compound; symmetry; system; theory; ground-state Bader charge of O [e]; O Bader charge variation ΔQ with respect to the perfect lattice [e]
quartz (SiO2); P3221; substitutional F on the O site paired with a missing O atom, charge +1, atom: O with 2 Si at 1.60 to 1.65 Å, 2.4 Å from the defect; r2SCAN meta-GGA; -1.60; 0.02